First-principles data

compound & symmetry & case & theory & result \\
\hline
VTa$_{2}$SiC$_{4}$ & P3m1 & - & HSE06 & elastic stiffness constant C$_{33}$ 359.0 GPa; elastic stiffness constant C$_{44}$ 58.00 GPa; Poisson's ratio (Hill) 0.336; polycrystalline longitudinal sound velocity 6.353 km/s; isotropic aggregate V$_{S}$ 3.160 km/s; Θ$_{D}$ (elastic) 455.9 K \\
dolomite (MgCaC$_{2}$O$_{6}$) & - & uniaxially strained by +1% along [0001] & vdW-DF3-opt1 & calculated band gap 5.1 eV \\